Calculated properties

1. OH-terminated amorphous SiO2 (4.1 OH nm⁻²), band of the antisymmetric C-H stretch of CH3 bonded to N (the 3rd highest in wavenumber of 3 such; 2 modes per cell) at the reacting site after the step O-H* + O-Hf(C5H5)(NMe2)2* → (O)2Hf(C5H5)(NMe2)* + HNMe2 (earlier: HfCp(NMe2)3 binds at O-H and loses NMe2 as HNMe2), 1.5 nm² cell: PBEsol (remark: such values missed their lab check in r2SCAN+rVV10; one small patch, and a learned potential made the glass; the product may have lower forms) harmonic wavenumber (intensity-weighted mean) 2941 cm-1
2. diamond cubic Si [Fd-3m], Zn on Si's site next to interstitial H, charge 0, spin 1/2, about C1 symmetry, nucleus: Zn with 1 H at 1.75 Å and 3 Si at 2.33 to 2.39 Å, part of the defect, 2.39 Å from the atom with the most spin: DD-PBE0 on HSE06 geometries (remark: probably depends on the cell's size; the sign means little, as η is near 1) quadrupole coupling eQVzz/h of ⁶⁷Zn -36.6 MHz
3. iPr-amd adsorbed on Al/Co-terminated CoAl(110), iPr-amd: N,N'-diisopropylacetamidinate: rev-vdW-DF2 net Bader charge on the adsorbate -1.22 e, work function change on adsorption (one adsorbate per 1.6 nm²) -0.89 eV, highest harmonic wavenumber of the adsorbate 3072 cm-1
4. the gas-phase reaction CH3CH2SH + cyclo[NHSiH2NHSiH2] → CH3CH2SSiH2NHSiH2NH2, second reactant: a molecular model of a silazane ring of two Si; surface modeled: silicon nitride: transition-state theory with Eckart tunneling on CCSD(T)//ωB97X-D3(BJ) (remark: not checked against measurements; a structure keeps a stray imaginary mode) log10 of the rate constant in cm³ molecule⁻¹ s⁻¹ (100 °C, high-pressure limit) -28.5, log10 of the rate constant in cm³ molecule⁻¹ s⁻¹ (200 °C, high-pressure limit) -25.8, log10 of the rate constant in cm³ molecule⁻¹ s⁻¹ (300 °C, high-pressure limit) -24.0, log10 of the rate constant in cm³ molecule⁻¹ s⁻¹ (400 °C, high-pressure limit) -22.7